compound; space group; system; functional; remark; result
hydroxyl-covered α-Al2O3(0001) surface bearing 15.3 bridging OH groups nm⁻²; -; reaction O-H* + VO(OiPr)3 → O-VO(OiPr)2* + iPrOH (first ligand exchange), 1.37 nm² supercell; ωB97M-V//r²SCAN+rVV10; r2SCAN+rVV10 missed its lab check on barriers; "activation barrier relative to the adsorbed state 1.31 eV; transition-state energy relative to the separated reactants -0.31 eV; E_a,rev (from adsorbed products) 0.63 eV; E_a,overall incl. desorption (largest energy increase from any state to a later one) 1.31 eV"
F on O's site in amorphous In-Ga-Zn oxide (In:Ga:Zn = 3:2:1); -; at an O site originally bonded to Ga at 1.97 Å, In at 2.12 Å, In at 2.19 Å, In at 2.22 Å; HISS; "a learned potential made the glass; not checked against measurements; one site in one model"; Fermi level, counted upwards from the conduction band minimum, at which the ion takes two electrons and parts into a neutral O vacancy and a distant ion (charge +1) 0.51 eV
ZnF2 adsorbed on Pt(111); -; -; detailed balance with unit sticking on r²SCAN+rVV10//rev-vdW-DF2; the same calculation in rev-vdW-DF2 missed its lab check on binding energies; "base-10 logarithm of the desorption rate constant in s⁻¹ at 200 °C -0.7; base-10 logarithm of the desorption rate constant in s⁻¹ at 300 °C 2.0; base-10 logarithm of the desorption rate constant in s⁻¹ at 400 °C 3.8"
alpha-quartz SiO2; P3221; S on O's site next to a vacancy of O, charge -1, spin 1/2, about C1 symmetry, nucleus: S with 2 Si at 2.07 to 2.15 Å, part of the defect, 2.15 Å from the atom with the most spin; DD-PBE0 on HSE06 geometries; "a lower, rearranged state exists; the isotropic part lacks core polarization"; "³³S Fermi contact hyperfine coupling -3.54 MHz; anisotropic ³³S hyperfine parameter b (A∥ = a + 2b) 1.02 MHz"
bare GaN(10-10) surface; -; "surface Ga atom (bonded to 3 N, and to Cl of the adsorbate; 0.1 Å below the adsorbate-free surface's top heavy atom; one of 2 alike) beside intact adsorbed ZrCl4, at a coverage of 1.01/nm²"; r²SCAN+rVV10; -; "Ga-N bond length (min) 1.89 angstrom; length of the longest gallium–nitrogen bond 1.95 angstrom; gallium–chlorine bond distance to the adsorbate 2.34 angstrom"
sinoite (disilicon dinitride oxide); -; Ni_Si center, charge 0, spin 2, about C1 symmetry, nucleus: Si with 1 O at 1.61 Å and 3 N at 1.71 to 1.76 Å, 3.1 Å from the atom with the most spin; DD-PBE0 on HSE06 geometries; the isotropic part lacks core polarization; "isotropic HFCC of ²⁹Si 7.64 MHz; anisotropic ²⁹Si hyperfine constant b (A∥ = a + 2b) -0.27 MHz"
dissociation of adsorbed MoO2Cl2 into adsorbed MoO2Cl and Cl on Al-precovered Mo(110) (14.3 Al atoms per nm²); -; supercell area of 1.12 nm²; optB88-vdW//rev-vdW-DF2; the same calculation in rev-vdW-DF2 missed its lab check on clean surfaces' barriers; "transition-state level on the energy profile, with the gas-phase reactant as zero -3.54 eV; TS energy shift, covered minus clean surface, gas-referenced 0.93 eV"
H interstitial in 4:1:1 (In:Ga:Sn) amorphous In-Ga-Sn oxide; -; E_F − E_CBM = 0, Δμ = 0 with respect to ½H2; DFT (r2SCAN); "a learned potential made the glass; not checked against measurements"; "σ_Ef at the most stable site, over samples, q = +1 0.09 eV; inter-sample SD of ΔE_f at the energetically preferred site in the -1 charge state (only the hydride included in the -1 state) 0.18 eV"